First-principles data

| Formula | System | Functional | Remark | Result |
|---|---|---|---|---|
| Si3Ge (P-4m2) with a substitutional Al concentration of 1.9×10²⁰/cm³ (0.521% of Si lattice sites) | ordered alloy, periodic array of neutral dopants, site beside 2 Si and 2 Ge, at the undoped r2SCAN lattice, site symmetry mm2, no spin-orbit coupling | LAK on r2SCAN geometries | the same calculation in HSE06 missed its lab check; another form is close in energy, and other methods may prefer it | theoretical doped-minus-undoped band gap difference using the host-like band edges -0.035 eV |
| 1.3×10²¹ cm⁻³ Cd-doped SiC (polytype 4H, P63mc, C-site dopant fraction 2.78%) | periodic array of neutral dopants, site beside 4 Si (hexagonal), at the undoped r2SCAN lattice, site symmetry 3m, no spin-orbit coupling | DFT-r2SCAN | not checked against measurements; another form is close in energy, and other methods may prefer it | theoretical doped-minus-undoped band gap difference using the host-like band edges 0.268 eV |
| MgZnO2 (Pmc21) with Hf on 3.12% of the Mg sites (6.6×10²⁰ cm⁻³) | ordered alloy, periodic array of neutral dopants, at the undoped r2SCAN lattice, no spin-orbit coupling | LAK on r2SCAN geometries | the same calculation in HSE06 missed its lab check | theoretical doped-minus-undoped band gap difference using the host-like band edges -0.071 eV |
| AlSb (space group F-43m) doped with 5.4×10²⁰ cm⁻³ Ge occupying 3.12% of the Sb sublattice | periodic array of neutral dopants, at the undoped r2SCAN+rVV10 lattice, no spin-orbit coupling | HSE06 on r2SCAN geometries | this method missed its lab check | theoretical doped-minus-undoped band gap difference using the host-like band edges -0.048 eV |
| GaAlAs2 (P-4m2) with a substitutional Mg concentration of 3.4×10²⁰/cm³ (3.12% of Ga lattice sites) | ordered alloy, periodic array of neutral dopants, at the undoped r2SCAN lattice, no spin-orbit coupling | TASK on r2SCAN geometries | the same calculation in HSE06 missed its lab check | theoretical doped-minus-undoped band gap difference using the host-like band edges 0.011 eV |
| Zn2SnO4 (P4122) with Zr/(Zr+Sn) = 6.25% (7.7×10²⁰ cm⁻³) | periodic array of neutral dopants, at the undoped r2SCAN lattice, no spin-orbit coupling | TASK on r2SCAN geometries | the same calculation in HSE06 missed its lab check | theoretical doped-minus-undoped band gap difference using the host-like band edges 0.092 eV |
| 2H-WSe2:F (P63/mmc, 6.25% Se-site substitution, [F] = 2.0×10²¹ cm⁻³) | bulk layered crystal, periodic array of neutral dopants, at the undoped r2SCAN+rVV10 lattice, site symmetry m, no spin-orbit coupling | HSE06 on r2SCAN+rVV10 geometries | not checked against measurements; another form is close in energy, and other methods may prefer it; other states lie between the host-like edges | theoretical doped-minus-undoped band gap difference using the host-like band edges 0.070 eV; theoretical doped-supercell band gap (filled to empty bands, sampled k-points) 1.088 eV |
| InGaZnO4:Ta (R3m, 11.1% substitution on the Ga site, [Ta] = 1.4×10²¹ cm⁻³) | crystal with Ga and Zn in separate layers, periodic array of neutral dopants, at the undoped r2SCAN lattice, site symmetry m, no spin-orbit coupling | LAK on r2SCAN geometries | the same calculation in HSE06 missed its lab check; another form is close in energy, and other methods may prefer it | theoretical doped-minus-undoped band gap difference using the host-like band edges 0.098 eV |